First-principles data

At the DD-PBE0 on HSE06 geometries level, a nickel-on-aluminum substitution in sapphire (Al₂O₃) (charge -1, spin 1, about C3 symmetry, nucleus: Ni with 6 O at 1.98 to 2.07 Å, part of the defect and with the most spin) (remark: not checked against measurements) shows an eQV_zz/h for ⁶¹Ni of -0.44 MHz.

At the hybrid DFT (HSE06) level, a nickel-on-titanium substitution in tetragonal SrTiO₃ (charge -1, spin 1/2, about C1 symmetry, nucleus: Ni with 6 O at 1.90 to 2.06 Å, part of the defect and with the most spin) (remark: not checked against measurements; some of the distortion may be the host's own) shows an eQV_zz/h for ⁶¹Ni of -44.3 MHz and a nuclear quadrupole coupling asymmetry η of 0.06.